First-principles data

* ScInS3 in Cmc21, Sc vacancy: HSE06 hybrid DFT (+1/-1) charge transition level above the VBM 0.83 eV, (+1/-1) charge transition level below the CBM 1.84 eV, (-1/-3) charge transition level above the VBM 1.36 eV, (-1/-3) charge transition level below the CBM 1.31 eV
* CrGeTe3 in R-3: r2SCAN+rVV10 formation enthalpy -0.30 eV atom⁻¹
* EuB<sub>6</sub> in Pm-3m, (100) surface, outermost layer B, subsurface 4 B: r2SCAN meta-GGA electron work function 3.60 eV [measured: EuB6 (Pm-3m): work function 4.9 eV (probably apparent work function, thermionic emission)]
* ZnGaAlO<sub>4</sub> in Imma, nitrogen-for-oxygen substitution (N<sub>O</sub>), site 8i at 0.23 0.25 0.02, in the growth that favours it most: r2SCAN with HSE06 band edges defect formation energy E^f for a mid-gap Fermi level 2.58 eV
* NaGe<sub>3</sub>P<sub>3</sub> in Pmc2<sub>1</sub>, (011) surface, outermost layer Ge, subsurface Na, from the bulk band edges: r2SCAN meta-GGA CBM depth below vacuum 3.27 eV
* rhombohedral LiTaO<sub>3</sub> in R3c, interstitial ruthenium diffusion, 2+ charge state: HSE06 hybrid DFT three-dimensional migration energy 3.08 eV
* Sc<sub>3</sub>ZrSb<sub>4</sub> in Cmmm, (110) surface, outermost layer a half layer of Sc, subsurface 2 Sb: r2SCAN+rVV10 surface relaxation Δz of the outer Sc atoms (relative to the slab center, outward positive) -0.64 angstrom
* wurtzite-stannite Cu<sub>2</sub>ZnSiSe<sub>4</sub>, silicon-on-zinc antisite defect (Si<sub>Zn</sub>): HSE06 hybrid DFT (remark: further charges may be stable) zero-phonon line energy E<sub>ZPL</sub> for capture of an electron by the defect with charge +1 1.04 eV, d<sub>FC</sub> (electron capture, initial charge state +1) 0.34 eV, free-to-bound emission peak (radiative electron capture, initial q = +1) 0.69 eV, emission FWHM at room temperature for electron capture in charge state +1 0.33 eV
* AgCuCdSnSe<sub>4</sub> in I-4, (001) surface, outermost layer a half layer of Se, subsurface AgCd: r2SCAN+rVV10 electron work function 4.09 eV
* BiScTe<sub>3</sub> in R3m: r2SCAN+rVV10 with HSE06 band edges p-type pinning energy E<sub>pin</sub>(p) − E<sub>VBM</sub> -0.27 eV, n-type doping limit below the CBM 0.73 eV
* epsilon-Cu<sub>3</sub>Sn in Pmmn, dilute-limit Au incorporation: r2SCAN meta-GGA (remark: it replaces Sn; with a chemical potential of 0.0 eV for the replaced atom) solution energy relative to the elemental solute -0.19 eV
* wurtzite-derived Mg<sub>2</sub>SbN<sub>3</sub> in Cmc2<sub>1</sub>, native nitrogen interstitial (N<sub>i</sub>): HSE06 hybrid DFT (remark: further charges may be stable) (+3/+2) charge transition level above the VBM 0.58 eV, (+3/+2) charge transition level below the CBM 2.12 eV, (+2/+1) charge transition level above the VBM 0.91 eV, (+2/+1) charge transition level below the CBM 1.80 eV, (+1/0) charge transition level above the VBM 1.11 eV, donor ionization energy (+1/0) 1.59 eV
* alpha-FeSO<sub>4</sub>, (001) surface, outermost layer a half layer of Fe, subsurface O: r2SCAN+U site-projected magnetic moment of the outermost Fe atoms 3.32 Bohr magnetons
* ordered Hf<sub>0.5</sub>Zr<sub>0.5</sub>O<sub>2</sub> in Pc, lanthanum-magnesium pair (La<sub>Zr</sub>–Mg<sub>Hf</sub>), an ordered alloy: HSE06 hybrid DFT (remark: the host may rearrange around La_Zr–Mg_Hf(+1)) total magnetic moment in charge state +1 2 Bohr magnetons
* Sr2Cu3O5 in Immm: r2SCAN meta-GGA formation enthalpy -1.66 eV atom⁻¹
* TmPO<sub>4</sub> in I4<sub>1</sub>/amd, (101) surface, outermost layer Tm, subsurface 2 O, from the bulk band edges: r2SCAN meta-GGA (remark: 4f levels left out) CBM depth below vacuum -1.28 eV